Calculated properties

crystal & symmetry & method & result \\
\hline
NiPtPd₄Tl₂ & No. 65 & SOGGA & net magnetic moment 0.1 μB/atom \\
FrCsTeCl₆ & No. 216 & DFT-HSE06 & density 3.663 g/cm³; mean distance to the nearest neighbour 2.825 Å; lattice constant a 10.81 Å; mean distance from Fr to its 12 nearest neighbours 3.825 Å; mean distance from Cs to its 12 nearest neighbours 3.825 Å \\